At the binary-encounter-Bethe (BEB) theory on G0W0 levels//ωB97X-D3(BJ) level, gaseous GeH2Et (name: ethyldihydridogermanium) (remark: not checked against measurements) shows a total electron-impact ionization cross section at 10 eV of 0.303 Å², a total electron-impact ionization cross section at 12 eV of 0.756 Å², a total electron-impact ionization cross section at 15 eV of 2.12 Å², a total electron-impact ionization cross section at 20 eV of 4.73 Å², a total electron-impact ionization cross section at 30 eV of 8.24 Å² and a total electron-impact ionization cross section at 50 eV of 10.6 Å².
According to binary-encounter-Bethe (BEB) theory on Hartree-Fock orbitals with an ωB97M-V threshold, gaseous WCl5(thf) (name: pentachloro(tetrahydrofuran)tungsten) (remark: not checked against measurements; its ionization threshold is unsure) has a total electron-impact ionization cross section at 10 eV of 0.151 Å², a total electron-impact ionization cross section at 12 eV of 0.416 Å², a total electron-impact ionization cross section at 15 eV of 2.97 Å², a total electron-impact ionization cross section at 20 eV of 9.64 Å², a total electron-impact ionization cross section at 30 eV of 19.3 Å² and a total electron-impact ionization cross section at 50 eV of 27.7 Å².
At the binary-encounter-Bethe (BEB) theory on G0W0 levels//ωB97X-D3(BJ) level, gaseous GaF(NH2) (name: amidofluorogallium) (remark: not checked against measurements) shows a total electron-impact ionization cross section at 10 eV of 0.0654 Å², a total electron-impact ionization cross section at 12 eV of 0.371 Å², a total electron-impact ionization cross section at 15 eV of 0.976 Å², a total electron-impact ionization cross section at 20 eV of 2.33 Å², a total electron-impact ionization cross section at 30 eV of 4.33 Å² and a total electron-impact ionization cross section at 50 eV of 6.26 Å².
According to binary-encounter-Bethe (BEB) theory on G0W0 levels//ωB97X-D3(BJ), gaseous SbH2(NEt2) (name: (diethylamido)dihydridoantimony) (remark: not checked against measurements) has a total electron-impact ionization cross section at 10 eV of 0.405 Å², a total electron-impact ionization cross section at 12 eV of 1.25 Å², a total electron-impact ionization cross section at 15 eV of 3.62 Å², a total electron-impact ionization cross section at 20 eV of 8.24 Å², a total electron-impact ionization cross section at 30 eV of 14.7 Å² and a total electron-impact ionization cross section at 50 eV of 19.4 Å².
At the binary-encounter-Bethe (BEB) theory on G0W0 levels//ωB97X-D3(BJ) level, gaseous Si(NH2)(OMe) (name: amido(methoxo)silicon) (remark: not checked against measurements) shows a total electron-impact ionization cross section at 10 eV of 0.193 Å², a total electron-impact ionization cross section at 12 eV of 0.776 Å², a total electron-impact ionization cross section at 15 eV of 1.99 Å², a total electron-impact ionization cross section at 20 eV of 4.29 Å², a total electron-impact ionization cross section at 30 eV of 7.64 Å² and a total electron-impact ionization cross section at 50 eV of 10.4 Å².
At the binary-encounter-Bethe (BEB) theory on G0W0 levels//ωB97X-D3(BJ) level, gaseous SnMe3(iPr) (name: isopropyltrimethyltin) (remark: not checked against measurements) shows a total electron-impact ionization cross section at 10 eV of 0.146 Å², a total electron-impact ionization cross section at 12 eV of 1.09 Å², a total electron-impact ionization cross section at 15 eV of 3.55 Å², a total electron-impact ionization cross section at 20 eV of 9.22 Å², a total electron-impact ionization cross section at 30 eV of 16.9 Å² and a total electron-impact ionization cross section at 50 eV of 22.6 Å².
At the binary-encounter-Bethe (BEB) theory on G0W0 levels//ωB97X-D3(BJ) level, gaseous Ta(O)H2 (name: dihydridooxotantalum) (remark: not checked against measurements) shows a total electron-impact ionization cross section at 10 eV of 0.164 Å², a total electron-impact ionization cross section at 12 eV of 0.459 Å², a total electron-impact ionization cross section at 15 eV of 1.67 Å², a total electron-impact ionization cross section at 20 eV of 3.57 Å², a total electron-impact ionization cross section at 30 eV of 5.78 Å² and a total electron-impact ionization cross section at 50 eV of 7.34 Å².
At the binary-encounter-Bethe (BEB) theory on G0W0 levels//ωB97X-D3(BJ) level, gaseous P(OH)(OiPr)2 (name: hydroxydiisopropoxyphosphine) (remark: not checked against measurements) shows a total electron-impact ionization cross section at 10 eV of 0.0949 Å², a total electron-impact ionization cross section at 12 eV of 0.559 Å², a total electron-impact ionization cross section at 15 eV of 2.64 Å², a total electron-impact ionization cross section at 20 eV of 8.10 Å², a total electron-impact ionization cross section at 30 eV of 16.5 Å² and a total electron-impact ionization cross section at 50 eV of 23.8 Å².
At the binary-encounter-Bethe (BEB) theory on G0W0 levels//ωB97X-D3(BJ) level, gaseous ZnMe(SMe) (name: (methanethiolato)(methyl)zinc) (remark: not checked against measurements) shows a total electron-impact ionization cross section at 10 eV of 0.297 Å², a total electron-impact ionization cross section at 12 eV of 1.12 Å², a total electron-impact ionization cross section at 15 eV of 2.70 Å², a total electron-impact ionization cross section at 20 eV of 5.72 Å², a total electron-impact ionization cross section at 30 eV of 9.89 Å² and a total electron-impact ionization cross section at 50 eV of 13.0 Å².
According to binary-encounter-Bethe (BEB) theory on G0W0 levels//ωB97X-D3(BJ), gaseous GeCl2(py) (name: dichloro(pyridine)germanium) (remark: not checked against measurements) has a total electron-impact ionization cross section at 10 eV of 0.246 Å², a total electron-impact ionization cross section at 12 eV of 1.53 Å², a total electron-impact ionization cross section at 15 eV of 4.74 Å², a total electron-impact ionization cross section at 20 eV of 10.1 Å², a total electron-impact ionization cross section at 30 eV of 17.5 Å² and a total electron-impact ionization cross section at 50 eV of 23.2 Å².
According to binary-encounter-Bethe (BEB) theory on G0W0 levels//ωB97X-D3(BJ), gaseous SnH2I (name: dihydridoiodotin) (remark: not checked against measurements) has a total electron-impact ionization cross section at 10 eV of 0.288 Å², a total electron-impact ionization cross section at 12 eV of 1.50 Å², a total electron-impact ionization cross section at 15 eV of 3.76 Å², a total electron-impact ionization cross section at 20 eV of 6.66 Å², a total electron-impact ionization cross section at 30 eV of 9.81 Å² and a total electron-impact ionization cross section at 50 eV of 11.2 Å².
At the binary-encounter-Bethe (BEB) theory on Hartree-Fock orbitals with an ωB97M-V threshold level, gaseous MoCl4Br (name: bromotetrachloromolybdenum) (remark: not checked against measurements; its ionization threshold is unsure) shows a total electron-impact ionization cross section at 10 eV of 0.0367 Å².
At the binary-encounter-Bethe (BEB) theory on G0W0 levels//ωB97X-D3(BJ) level, gaseous RuOI2 (name: diiodooxoruthenium) (remark: not checked against measurements; a ground state's spin is unsure) shows a total electron-impact ionization cross section at 10 eV of 0.274 Å², a total electron-impact ionization cross section at 12 eV of 1.81 Å², a total electron-impact ionization cross section at 15 eV of 4.80 Å², a total electron-impact ionization cross section at 20 eV of 8.89 Å², a total electron-impact ionization cross section at 30 eV of 13.9 Å² and a total electron-impact ionization cross section at 50 eV of 17.1 Å².
According to binary-encounter-Bethe (BEB) theory on G0W0 levels//ωB97X-D3(BJ), gaseous IBr (name: iodine monobromide) (remark: not checked against measurements) has a total electron-impact ionization cross section at 10 eV of 0.0210 Å², a total electron-impact ionization cross section at 12 eV of 0.786 Å², a total electron-impact ionization cross section at 15 eV of 2.58 Å², a total electron-impact ionization cross section at 20 eV of 5.12 Å², a total electron-impact ionization cross section at 30 eV of 8.01 Å² and a total electron-impact ionization cross section at 50 eV of 9.67 Å².
According to binary-encounter-Bethe (BEB) theory on G0W0 levels//ωB97X-D3(BJ), gaseous TeH(NCO) (name: hydrido(isocyanato)tellurium) (remark: not checked against measurements) has a total electron-impact ionization cross section at 10 eV of 0.294 Å², a total electron-impact ionization cross section at 12 eV of 0.831 Å², a total electron-impact ionization cross section at 15 eV of 1.99 Å², a total electron-impact ionization cross section at 20 eV of 4.11 Å², a total electron-impact ionization cross section at 30 eV of 7.13 Å² and a total electron-impact ionization cross section at 50 eV of 9.50 Å².
According to binary-encounter-Bethe (BEB) theory on Hartree-Fock orbitals with an ωB97M-V threshold, gaseous MgH(OiPr) (name: hydrido(isopropoxo)magnesium) (remark: not checked against measurements) has a total electron-impact ionization cross section at 10 eV of 0.0806 Å², a total electron-impact ionization cross section at 12 eV of 0.612 Å² and a total electron-impact ionization cross section at 15 eV of 1.98 Å².
At the binary-encounter-Bethe (BEB) theory on G0W0 levels//ωB97X-D3(BJ) level, gaseous Co(CF3)(CO)4 (name: tetracarbonyl(trifluoromethyl)cobalt) (remark: not checked against measurements) shows a total electron-impact ionization cross section at 10 eV of 0.110 Å², a total electron-impact ionization cross section at 12 eV of 0.482 Å², a total electron-impact ionization cross section at 15 eV of 1.16 Å², a total electron-impact ionization cross section at 20 eV of 3.86 Å², a total electron-impact ionization cross section at 30 eV of 10.0 Å² and a total electron-impact ionization cross section at 50 eV of 16.5 Å².
At the binary-encounter-Bethe (BEB) theory on G0W0 levels//ωB97X-D3(BJ) level, gaseous SiMe3(acac) (name: (acetylacetonato)trimethylsilane) (remark: not checked against measurements) shows a total electron-impact ionization cross section at 10 eV of 0.205 Å², a total electron-impact ionization cross section at 12 eV of 0.859 Å², a total electron-impact ionization cross section at 15 eV of 3.04 Å², a total electron-impact ionization cross section at 20 eV of 9.32 Å², a total electron-impact ionization cross section at 30 eV of 18.6 Å² and a total electron-impact ionization cross section at 50 eV of 26.4 Å².
According to binary-encounter-Bethe (BEB) theory on G0W0 levels//ωB97X-D3(BJ), gaseous Zn(OSiH3) (name: (siloxo)zinc) (remark: not checked against measurements) has a total electron-impact ionization cross section at 10 eV of 0.0987 Å², a total electron-impact ionization cross section at 12 eV of 0.511 Å², a total electron-impact ionization cross section at 15 eV of 1.63 Å², a total electron-impact ionization cross section at 20 eV of 3.55 Å², a total electron-impact ionization cross section at 30 eV of 6.17 Å² and a total electron-impact ionization cross section at 50 eV of 8.32 Å².
According to binary-encounter-Bethe (BEB) theory on G0W0 levels//ωB97X-D3(BJ), gaseous SnF(NH2) (name: amidofluorotin) (remark: not checked against measurements) has a total electron-impact ionization cross section at 10 eV of 0.000111 Å², a total electron-impact ionization cross section at 12 eV of 0.502 Å², a total electron-impact ionization cross section at 15 eV of 1.40 Å², a total electron-impact ionization cross section at 20 eV of 3.14 Å², a total electron-impact ionization cross section at 30 eV of 5.51 Å² and a total electron-impact ionization cross section at 50 eV of 7.45 Å².
At the binary-encounter-Bethe (BEB) theory on Hartree-Fock orbitals with an ωB97M-V threshold level, gaseous Ru(allyl)2(CO)2 (name: bis(allyl)dicarbonylruthenium) (remark: not checked against measurements) shows a total electron-impact ionization cross section at 10 eV of 0.497 Å² and a total electron-impact ionization cross section at 12 eV of 1.65 Å².
At the binary-encounter-Bethe (BEB) theory on G0W0 levels//ωB97X-D3(BJ) level, gaseous PHCl (name: chlorohydridophosphorus) (remark: not checked against measurements) shows a total electron-impact ionization cross section at 10 eV of 0.0693 Å², a total electron-impact ionization cross section at 12 eV of 0.407 Å², a total electron-impact ionization cross section at 15 eV of 1.44 Å², a total electron-impact ionization cross section at 20 eV of 3.35 Å², a total electron-impact ionization cross section at 30 eV of 5.81 Å² and a total electron-impact ionization cross section at 50 eV of 7.48 Å².
At the binary-encounter-Bethe (BEB) theory on G0W0 levels//ωB97X-D3(BJ) level, gaseous SiPhCl3 (name: trichloro(phenyl)silane) (remark: not checked against measurements) shows a total electron-impact ionization cross section at 10 eV of 0.0923 Å², a total electron-impact ionization cross section at 12 eV of 0.782 Å², a total electron-impact ionization cross section at 15 eV of 3.71 Å², a total electron-impact ionization cross section at 20 eV of 9.79 Å², a total electron-impact ionization cross section at 30 eV of 18.4 Å² and a total electron-impact ionization cross section at 50 eV of 25.1 Å².
According to binary-encounter-Bethe (BEB) theory on G0W0 levels//ωB97X-D3(BJ), gaseous Zr(OiPr)4 (name: tetraisopropoxozirconium) (remark: not checked against measurements) has a total electron-impact ionization cross section at 10 eV of 0.116 Å², a total electron-impact ionization cross section at 12 eV of 1.46 Å², a total electron-impact ionization cross section at 15 eV of 5.81 Å², a total electron-impact ionization cross section at 20 eV of 16.3 Å², a total electron-impact ionization cross section at 30 eV of 31.5 Å² and a total electron-impact ionization cross section at 50 eV of 44.4 Å².
According to binary-encounter-Bethe (BEB) theory on G0W0 levels//ωB97X-D3(BJ), gaseous MoOF3 (name: trifluorooxomolybdenum) (remark: not checked against measurements) has a total electron-impact ionization cross section at 10 eV of 0.00689 Å², a total electron-impact ionization cross section at 12 eV of 0.0829 Å², a total electron-impact ionization cross section at 15 eV of 0.265 Å², a total electron-impact ionization cross section at 20 eV of 1.70 Å², a total electron-impact ionization cross section at 30 eV of 4.44 Å² and a total electron-impact ionization cross section at 50 eV of 7.30 Å².
According to binary-encounter-Bethe (BEB) theory on G0W0 levels//ωB97X-D3(BJ), gaseous hmds (name: bis(trimethylsilyl)aminyl radical) (remark: not checked against measurements) has a total electron-impact ionization cross section at 10 eV of 0.0999 Å², a total electron-impact ionization cross section at 12 eV of 0.860 Å², a total electron-impact ionization cross section at 15 eV of 3.65 Å², a total electron-impact ionization cross section at 20 eV of 10.5 Å², a total electron-impact ionization cross section at 30 eV of 20.0 Å² and a total electron-impact ionization cross section at 50 eV of 27.1 Å².
At the binary-encounter-Bethe (BEB) theory on G0W0 levels//ωB97X-D3(BJ) level, gaseous SiPhF2 (name: difluoro(phenyl)silicon) (remark: not checked against measurements) shows a total electron-impact ionization cross section at 10 eV of 0.181 Å², a total electron-impact ionization cross section at 12 eV of 0.954 Å², a total electron-impact ionization cross section at 15 eV of 2.53 Å², a total electron-impact ionization cross section at 20 eV of 6.07 Å², a total electron-impact ionization cross section at 30 eV of 11.8 Å² and a total electron-impact ionization cross section at 50 eV of 16.8 Å².
According to binary-encounter-Bethe (BEB) theory on G0W0 levels//ωB97X-D3(BJ), gaseous GeH2Br (name: bromogermyl radical) (remark: not checked against measurements) has a total electron-impact ionization cross section at 10 eV of 0.139 Å², a total electron-impact ionization cross section at 12 eV of 0.684 Å², a total electron-impact ionization cross section at 15 eV of 2.27 Å², a total electron-impact ionization cross section at 20 eV of 4.63 Å², a total electron-impact ionization cross section at 30 eV of 7.43 Å² and a total electron-impact ionization cross section at 50 eV of 9.02 Å².
According to binary-encounter-Bethe (BEB) theory on G0W0 levels//ωB97X-D3(BJ), gaseous SiH3(NsBu2) (name: (di-sec-butylamino)silane (DSBAS)) (remark: not checked against measurements) has a total electron-impact ionization cross section at 10 eV of 0.282 Å², a total electron-impact ionization cross section at 12 eV of 0.744 Å², a total electron-impact ionization cross section at 15 eV of 3.81 Å², a total electron-impact ionization cross section at 20 eV of 10.8 Å², a total electron-impact ionization cross section at 30 eV of 20.9 Å² and a total electron-impact ionization cross section at 50 eV of 28.8 Å².
At the binary-encounter-Bethe (BEB) theory on G0W0 levels//ωB97X-D3(BJ) level, gaseous SiMe(SiH3) (name: methyl(silyl)silicon) (remark: not checked against measurements) shows a total electron-impact ionization cross section at 10 eV of 0.527 Å², a total electron-impact ionization cross section at 12 eV of 1.34 Å², a total electron-impact ionization cross section at 15 eV of 3.09 Å², a total electron-impact ionization cross section at 20 eV of 6.26 Å², a total electron-impact ionization cross section at 30 eV of 10.1 Å² and a total electron-impact ionization cross section at 50 eV of 12.2 Å².
According to binary-encounter-Bethe (BEB) theory on G0W0 levels//ωB97X-D3(BJ), gaseous FeF(CO) (name: carbonylfluoroiron) (remark: not checked against measurements) has a total electron-impact ionization cross section at 10 eV of 0.0969 Å², a total electron-impact ionization cross section at 12 eV of 0.320 Å², a total electron-impact ionization cross section at 15 eV of 0.941 Å², a total electron-impact ionization cross section at 20 eV of 2.33 Å², a total electron-impact ionization cross section at 30 eV of 4.66 Å² and a total electron-impact ionization cross section at 50 eV of 6.98 Å².
According to binary-encounter-Bethe (BEB) theory on Hartree-Fock orbitals with an ωB97M-V threshold, gaseous CoCl2(NCMe) (name: (acetonitrile)dichlorocobalt) (remark: not checked against measurements) has a total electron-impact ionization cross section at 10 eV of 0.0261 Å².